Computed values

[r²SCAN+U] AlNiBO4 (space group #62): density = 4.43 g/cm³, energy above competing phases = -3 meV/atom
[r²SCAN+U] RbMo2Br4Cl3 (space group C2): calculated least direct gap = 2.80 eV
[r²SCAN+rVV10] GeSbI2 (space group P-3m1): energy of formation = -0.22 eV per atom
[r²SCAN+U] Rb2NaCrF6 (space group Fm-3m): energy of formation = -3.15 eV per atom
[PBEsol] MgAcCsTe3 (space group #63): density = 5.17 g/cm³
[r2SCAN] NaPSeS2 (space group #4): volume = 25.3 Å³ per atom
[PBE] GaTiAu2 (space group #225): net moment = 0.00 μB per atom
[PBE] AuCs2P (space group #63): net moment = 0.00 μB per atom
[r2SCAN] Fe3Ba2O6Te (space group #139): energy of formation = -2.09 eV per atom
[DD-r²SCANH with spin-orbit coupling] LaSeS (space group P21/c): calculated band gap = 0.43 eV
[r²SCAN+U] Co2Rb3O5 (space group #36): density = 4.05 g/cm³, energy above competing phases = 20 meV/atom
[r2SCAN] Zr3CP (space group Cmcm): volume = 16.7 Å³ per atom
[PBE] TiCs2P2 (space group #72): energy of formation = -0.68 eV per atom
[r2SCAN] WTaSb2 (space group #115), spin-restricted: energy of formation = 1.47 eV per atom
[HSE06] CoAsS (space group #29): calculated band gap = 1.77 eV [observed: band gap = 0.6 eV (cobaltite, 298 K)]
[r2SCAN] Ba3NiFe2O9 (space group P63mc): density = 6.42 g/cm³, cohesive energy = 5.18 eV/atom
[r²SCAN+rVV10] CoCsCl4 (space group #2): net moment = 0.00 μB per atom
[PBE] Li2CsSb (space group #59): volume = 32.3 Å³ per atom
[r2SCAN] Cs2CuBi (space group Cmcm): energy of formation = -0.32 eV per atom
[r2SCAN] CaW2O7 (space group Cmc21): volume = 13.2 Å³ per atom
[r2SCAN] Sr2CoMnO5 (space group Cm): energy of formation = -2.28 eV per atom
[r²SCAN+U] LiMn2AsO6 (space group P1): largest atomic moment = 4.08 μB, lead of parallel spins over the best other order = -16 meV per magnetic atom
[r²SCANh] Zn3AgBS5 (space group #1): energy of formation = -0.73 eV per atom
[r²SCAN+U] NiSrF5 (space group #12): largest atomic moment = 0.91 μB, magnetisation = 0.00 T, lead of parallel spins over the best other order = -70 meV per magnetic atom
[r2SCAN] LuYb4NaO6 (space group #12): density = 10.20 g/cm³, energy above competing phases = 47 meV/atom, cohesive energy = 5.66 eV/atom, states at Fermi level = 0.28 per eV per atom
[r²SCAN+U fit to orders, Monte Carlo] VFe3O6 (space group #148), transition: Curie: Curie temperature by the fit to orders = 718 K
[HSE06] cubic PbCsF3: energy of formation = -2.55 eV per atom
[r2SCAN] Mo2VSc2C5 (space group #194): energy of formation = -0.43 eV per atom
[r2SCAN] KRhIrSb2 (space group P4/nmm): density = 7.58 g/cm³, energy above competing phases = 2 meV/atom, cohesive energy = 4.16 eV/atom, states at Fermi level = 0.32 per eV per atom
[r²SCAN+rVV10] NiCsI3 (space group #194): energy of formation = -0.92 eV per atom
[HSE06] SrBe2P2O8 (space group #150): calculated band gap = 7.60 eV
[r²SCAN+U] WCr2AlO8 (space group #44): volume = 9.9 Å³ per atom